First-principles data

RPBE//rev-vdW-DF2 run on the reaction SiHCl* → SiCl* + H* on Si-terminated PtSi(011) (axes b < a < c) (remark: not checked against measurements) finished: reaction energy (each species adsorbed separately) = -0.47 eV
RPBE//rev-vdW-DF2 run on the reaction CHC* → C2* + H* on Al/Rh-terminated RhAl(110) (remark: not checked against measurements) finished: reaction energy (each species adsorbed separately) = 0.25 eV